DFT results

ωB97M-V/C-PCM//B3LYP-D4 gives the aqueous-phase peracetic acid oxidation of the Ge-Si bond in a Ge(OH)$_3$-SiH$_3$ cluster representing SiGe (1 M etchant plus 3 more explicit water molecules, one-step oxidation channel, not the lowest channel identified) (remark: this method missed its lab check; ωB97M-V's barriers for Ge and SiGe are far above those from measured etch rates) a Gibbs free energy barrier at 25 °C (largest rise from the reactants or any preceding minimum) of 92.7 kJ mol⁻¹.